Calculated properties

ωB97M-V//ωB97X-D3(BJ) gives the gas-phase ion-pair formation e⁻ + InH3(py) → InH3⁻ + pyridine⁺ + e⁻ (py: pyridine) (remark: not checked against measurements) a thermochemical threshold energy at 0 K of 9.41 eV.